DFT results

HSE06 on r²SCAN geometries run on a-InGaZnO₄ obtained at a quenching rate of 270 K ps⁻¹, O atom (bonded to 1 In and 3 Zn; 3.12 Å from the defect) at an O vacancy holding two H (charge +2; as one H on metal and a hydroxyl; the missing O was bonded to 3 Zn; nearest metals Zn at 1.8 Å, Zn at 2.2 Å, Zn at 2.5 Å, Zn at 3.2 Å and In at 3.7 Å) (remark: such values missed their lab check; a learned potential made the glass) finished: oxygen-17 quadrupolar coupling C_Q = 0.63 MHz